Calculated properties

[r²SCAN+rVV10] Ag2CrV3S8 (R3m): volume = 18 Å³/atom